When a ferroelectric Pca2_1 Hf0.5Zr0.5O2(001) film sandwiched between Mo(110) electrodes under short-circuit conditions (8 cation planes thick, ordered alloy, bcc Mo strained to fit the film, abrupt single-domain model, polarization counted from cubic fluorite, with 1/2 O removed and 1/2 N added for each outermost cation at its top interface, polarized away from the top interface, at the interface that the polarization points toward) is calculated with r2SCAN+rVV10 (remark: not checked against measurements; the film reconstructed here), the Zr(film)–Mo(electrode) contacts per unit interface area is 13.9 per nm², the minimum distance between Zr in the film and Mo in the electrode is 2.79 angstrom and the average Zr(film)–Mo(electrode) bond length is 3.18 angstrom.